DFT results

bare ruthenium(0001), tricarbonyl(trimethylenemethane)ruthenium adsorbed on a full inhibitor layer of C6H6 (bound by C6H6 → C6H6*; 2.5 per nm²), 1.57 nm² cell by r2SCAN+rVV10 (remark: not checked against measurements) -> energy change on adsorption of the intact molecule (negative if bound) -0.54 eV
carbon (C) (Fd-3m, no. 227), under a constant hydrostatic tension of 2 GPa, in tension along [100], other stresses relaxed, stress and strain counted from the hydrostatic state by DFT-r2SCAN -> enthalpy per atom at 1% tensile strain relative to zero strain 1.9 meV atom⁻¹, enthalpy per atom at 2.5% tensile strain relative to zero strain 11.6 meV atom⁻¹, enthalpy per atom at 5% tensile strain relative to zero strain 46.0 meV atom⁻¹, enthalpy per atom at 7.5% tensile strain relative to zero strain 101.6 meV atom⁻¹, enthalpy per atom at 10% tensile strain relative to zero strain 177.2 meV atom⁻¹, enthalpy per atom at 12.5% tensile strain relative to zero strain 271.2 meV atom⁻¹
Br-covered Cu(110) at a coverage of 2.8 Br atoms/nm², starting from the clean surface, reaction Br(g) → Br(surface), 0.72 nm² cell by RPBE//r2SCAN+rVV10 (remark: r2SCAN+rVV10 missed its lab check) -> avg. reaction energy, zero to current coverage -2.75 eV
GaCl(NH2)2 → Ga(NH2)2 + Cl (gas phase) by ωB97M-V//ωB97X-D3(BJ) (remark: not checked against measurements) -> 0 K bond dissociation energy 4.58 eV
beta-Si3N4 (P63/m), vacancy of N next to a vacancy of Si, charge 0, spin 1/2, on the N site with 3 Si at a mean 1.73 Å, about Cs symmetry, nucleus: Si with 4 N at 1.73 to 1.74 Å, 4.04 Å from the atom with the most spin, mean of 2 alike by DFT-HSE06 -> spin density integrated over the atom's Voronoi cell 0.003 electrons, N_p↑ − N_p↓ in the atom's PAW sphere 0.001 electrons, N_d↑ − N_d↓ in the atom's PAW sphere 0.001 electrons
amorphous InGaZnO4, Zn atom (neighbours O at 1.95, 1.96 and 2.00 Å; H at 1.63 Å; nearest metal Ga at 2.95 Å; 1.63 Å from the defect) at an O vacancy holding two H (charge 0; as two H on metals; the missing O was bonded to 2 Ga and 1 Zn; nearest metals Ga at 1.9 Å, Zn at 2.1 Å, Ga at 2.5 Å, Ga at 3.1 Å and Zn at 3.4 Å) by r2SCAN ΔSCF (remark: not checked against measurements; a learned potential made the glass) -> XPS chemical shift ΔE_b of the Zn 2p level relative to its mean in the defect-free film 0.04 eV
aqueous half-reaction [Cu(NH3)(H2O)4]²⁺ + e⁻ ⇌ [Cu(NH3)(H2O)2]⁺ + 2 H2O by LC-ωPBE-D3(BJ)/SMD//B3LYP-D4 with no outer waters and a literature proton hydration energy (remark: the same calculation in ωB97M-V/SMD missed its lab check; the method's mean absolute error on like measurements is 0.44 V) -> E⁰ vs. standard hydrogen electrode 0.86 V
SiO2(101) (α-cristobalite, 4.9 Si–CH3 nm⁻²), C atom (in C4F6; bonded to F and 2 C, and to Si of the surface) of reacted hexafluorobutadiene (turned into C5H3F6 (with CH3 from the slab, on Si)), coverage 0.61 per nm² by r2SCAN+rVV10 (remark: other products may be lower) -> C–F bond length 1.40 Å, d_min(C–C) 1.49 Å, longest C-C bond distance 1.54 Å, adsorbate–surface C–Si bond length 1.94 Å, height z (z = 0 at the top heavy atom of the adsorbate-free surface) -0.3 Å
gaseous Si(nPr)F3, name: trifluoro(propyl)silane by B2GP-PLYP-D3(BJ)//ωB97X-D3(BJ) (remark: not checked against measurements; the ion is at best metastable) -> E(neutral) − E(anion) at the anion's equilibrium geometry 1.58 eV
transition state in the aqueous cleavage of the Si-O bond of Si(CH3)3-OSi(OH)3 (a cluster model of a silylated oxide or low-k film) by water (helped by H3PO4), 3 further explicit waters, etchant at 1 mol/L, direct path with no adduct; at this point: Si-O forms, Si-O breaks and 2 H transfers by ωB97M-V/SMD//B3LYP-D4 -> Si–O(leaving group) Wiberg bond index 0.18, IAO atomic charge at the Si centre 1.51 e, charge of the departing O atom in the intrinsic atomic orbital basis -0.89 e, Si-O WBO (bond being formed) 0.43
Hf0.5Zr0.5O2 in the polar orthorhombic Pca2_1 structure doped with Sn at 6.25% of cation sites and containing uncompensated O vacancies at 3.12% of O sites, stress-free, one quasi-random Hf15Zr15Sn2O62 cell, uniform polarization reversal with oxygen crossing the cation planes, through Pbcm by HSE06 on r2SCAN+rVV10 geometries (remark: not checked against measurements) -> ferroelectric switching energy barrier 159.3 meV per formula unit
product complex (PC) for HfF4 + HCl → HfClF3 + HF (protolysis, gas phase), singlet by r2SCAN-D4//ωB97X-D3(BJ) (remark: not checked against measurements) -> ΔH_298 with respect to the isolated reactants -17.0 kJ/mol
Pt in place of one Mo atom 2.3 Å below the stepped Mo(321) surface by rev-vdW-DF2 -> Pt z-coordinate relative to the top atoms of the clean slab (positive towards vacuum) -2.43 Å, shift of Pt from its lattice site 0.12 Å, nearest Pt–Mo separation 2.71 Å, Bader charge on Pt -1.10 e, maximum atomic displacement d_max in the host 0.15 Å
model structure 2 for the SiO2-on-Si(001) system, Si atom (bonded to 3 O at 1.62 to 1.64 Å and 1 Si at 2.53 Å; 1.2 Å from the defect's centre; 3.2 Å into the amorphous SiO2 from the interface) at an O vacancy (charge 0; 2.5 Å into the amorphous SiO2 from the interface) in a stack by DFT-HSE06 (remark: one small model of the interface) -> Si IAO charge (ground state) 1.41 e
K atom adsorbed on the surface of a freestanding 1T-PtSe2 monolayer by rev-vdW-DF2 -> stable charge state at midgap Fermi level 1 e
initially bare RuAl(110), after adsorbing 1.0 O per nm², removal of one surface atom as AlO(g), 1.00 nm² cell by rev-vdW-DF2//r2SCAN+rVV10 (remark: not checked against measurements; an upper bound; r2SCAN+rVV10's magnetism here may be an artefact) -> energy cost of removal at the easiest site found, with any ligands abstracted from the surface 7.09 eV
elementary step Sc(CH3CH(CH2)CH3)Br2* → ScBr2* + CH3CH(CH2)CH3* over Al–Sc-terminated Al3Sc(111) by optB88-vdW//rev-vdW-DF2 (remark: the same calculation in rev-vdW-DF2 missed its lab check) -> E_TS − E_IS, with the adsorbed reactant as initial state 0.42 eV
diamond cubic silicon (Fd-3m, no. 227), Bi_Si-Vac_Si associate, net spin 2 μB at charge +1 and 1 μB at charge 0 by DFT-r2SCAN (remark: the spin is unsure; may be a broken-symmetry spin state) -> ΔQ in the one-dimensional configuration coordinate diagram (+1/0) 1.39 amu^½ Å, ΔR_max between charge states +1 and 0 0.08 Å
a-TiO2 with a surface OH coverage of 4.1 per nm², (ethylcyclopentadienyl)(pyrrolyl)ruthenium adsorbed, 1.46 nm² cell by rev-vdW-DF2//r2SCAN+rVV10 (remark: not checked against measurements; one patch of a glass that a learned potential made) -> energy change on adsorption of the intact molecule (negative if bound) -1.54 eV
Pt cluster of 2 atoms on the hydroxylated α-Al2O3(0001) surface, with 15.3 bridging OH per nm², lowest form found, unreacted with the surface by r2SCAN+rVV10 (remark: this method missed its lab check) -> energy per atom to break the cluster up completely into isolated adatoms on the surface 0.91 eV, E_(N−1) + E_1 − E_N (adsorbed clusters and isolated adatom) 1.81 eV, ΔE per atom relative to bulk metal 3.22 eV, mean adsorption energy per atom relative to free atoms (positive = exothermic) 2.89 eV
CH3CH(CH3)NCHCH adsorbate on NiSi2(111), Si-terminated by rev-vdW-DF2 -> shortest C-Si distance (adsorbate C, surface Si) 1.85 Å, shortest N-Si distance (adsorbate N, surface Si) 1.78 Å, r_max(C–C), adsorbate-internal bonds 1.53 Å, largest C-N bond length inside the adsorbate 1.49 Å
Al0.67Sc0.33N in the flat-layer P6_3/mmc-type hexagonal structure (planarity imposed), 2.08% of cation sites occupied by In, stress-free, one quasi-random Al31Sc16InN48 cell by r2SCAN+rVV10 -> ECN(N) 4.6, average bond length of N 2.018 Å
4H-silicon carbide (P6_3mc, no. 186), As_i defect by G0W0 from r2SCAN + r2SCAN relaxation energies (remark: a lower state may be missing; the guest may have taken a host atom's site; the host's gap may be too narrow; not converged with the cell's size; not checked against measurements) -> (+2/+1) CTL above the VBM 1.49 eV, (+1/0) CTL above the VBM 1.97 eV, (0/-1) CTL above the VBM 2.93 eV
Sc-doped wurtzite GaN with Sc on 41.7% of cation sites, (0001) film at 0% biaxial strain, one quasi-random Ga28Sc20N48 cell, uniform polarization reversal through the layered hexagonal structure by HSE06 on r2SCAN+rVV10 geometries -> calculated VBM–CBM gap (at the transition state) 3.01 eV